First-principles data

HSE06 gives magnesium cadmium mercury sulfide (MgCdHg<sub>3</sub>S<sub>5</sub>) in R3m, rhombohedral (ε<sub>biax</sub> = -3% in the (10-10) plane) a calculated E<sub>g</sub> (direct) of 1.049 eV. HSE06 predicts that HfTi<sub>2</sub>Ir<sub>9</sub> intermetallic in P-3m1, trigonal (remark: doubtful: it includes the strain energy of another functional's geometry) has an enthalpy of formation of -0.9 eV per atom. GGA-PBEsol predicts that lutetium tungsten nitride (LuWN<sub>3</sub>) in Ama2, orthorhombic has a G<sub>Hill</sub> of 67.69 GPa, a modulus of elasticity (Hill average) of 174.1 GPa, a VRH Poisson's ratio of 0.286, a speed of sound (longitudinal, polycrystalline) of 4.873 km/s and a transverse elastic wave velocity in the polycrystal of 2.667 km/s. RPA@r2SCAN gives Na2TiF6 in P-62m an enthalpy of formation of -3.2 eV per atom. HSE06 predicts that AsB<sub>6</sub>P<sub>3</sub>Sb<sub>2</sub> in P1, triclinic has a calculated E<sub>g</sub> (direct) of 1.603 eV. GGA-PBEsol gives titanium ruthenium aluminum carbide (Ti<sub>4</sub>RuAlC<sub>2</sub>) in P-6m2, hexagonal an elastic constant C<sub>33</sub> of 311.7 GPa, an elastic constant C<sub>44</sub> of 53.18 GPa, a VRH Poisson's ratio of 0.292, a speed of sound (longitudinal, polycrystalline) of 7.252 km/s, a transverse elastic wave velocity in the polycrystal of 3.928 km/s and a θ<sub>D</sub> from the mean sound velocity of 556.2 K. PBEsol+SOC predicts that CNbSnTa in P-3m1, trigonal has an electronic density of states near the Fermi level (within about 0.2 eV) of 0.418 states/eV per atom. r2SCAN+rVV10 gives OsGa in Pm-3m a calculated bandgap energy of 0.0 eV. GGA-PBEsol predicts that Zn2RuGa3 in R-3m has a ρ of 7.913 g/cm3, an average distance from each atom to its closest neighbor of 2.599 angstrom, a unit-cell edge length a of 5.227 angstrom, a lattice parameter c of 11.73 angstrom and a ⟨d⟩ from the Zn site to its 16 NNs of 3.014 angstrom. r²SCAN predicts that magnesium zinc cadmium telluride (Mg<sub>2</sub>ZnCdTe<sub>4</sub>) in Pm, monoclinic has a low-frequency dielectric constant of 9. rMS-RPBEl predicts that Mg2Y3Sc in P4/mmm has an average volume per atom of 29 Å³/atom. GGA-PBEsol gives BeHg2STe2 in P3m1 an average volume per atom of 27 Å³/atom. MS1 predicts that lanthanum gold aluminum silicide (La<sub>3</sub>AuAl<sub>3</sub>Si<sub>2</sub>) in P-62m, hexagonal has an electronic density of states near the Fermi level (within about 0.2 eV) of 0.438 states/eV per atom. PET-MAD-S 1.6 (machine-learned potential) gives 4H-Ge a lowest optical phonon frequency at Γ (imaginary shown as negative) of 46.97 cm^-1. LDA gives Au<sub>2</sub>Ga intermetallic in P6<sub>3</sub>/mmc, hexagonal a lowest optical phonon frequency at Γ (imaginary shown as negative) of 62.24 cm^-1. optB88-vdW predicts that YAg<sub>4</sub>Al intermetallic in F-43m, cubic (at the lattice parameters of YAg<sub>4</sub>In) (remark: doubtful: the average over energy may be far from the value at the Fermi level itself, and can even change the other way) has an electronic density of states near the Fermi level (within about 0.2 eV) of 0.205 states/eV per atom. SOGGA gives Zn5SSe4 in I-4m2 an average volume per atom of 22 Å³/atom. rMS-RPBEl predicts that yttrium niobium phosphide (YNbP<sub>2</sub>) in R-3m, rhombohedral has an enthalpy of formation of -1.1 eV per atom. GW (G0W0@r2SCAN) gives 8H-SZn (ε<sub>biax</sub> = +0.8% in the (11-20) plane) a calculated bandgap energy of 3.5 eV. Experimentally, unstrained SZn (8H, P63mc) has a band gap of 3.83 eV. GGA-PBEsol gives Ti<sub>4</sub>NiZn intermetallic in P4/mmm, tetragonal (remark: without LO-TO splitting) a highest phonon wavenumber at q = 0 (without LO–TO splitting) of 307 cm^-1. r²SCAN predicts that magnesium zinc telluride (MgZn<sub>5</sub>Te<sub>6</sub>) in P3m1, trigonal has an average volume per atom of 29 Å³/atom. GGA-PBEsol gives MgPb<sub>2</sub>S<sub>2</sub>Se in P-3m1, trigonal a calculated E<sub>g</sub> (direct) of 0.686 eV. HSE06 gives Ba2Ni2In in R-3m an enthalpy of formation of -0.2 eV per atom. LDA gives Mg3GeSe4 in I-42m (remark: doubtful: it includes the strain energy of another functional's geometry) an enthalpy of formation of -0.9 eV per atom.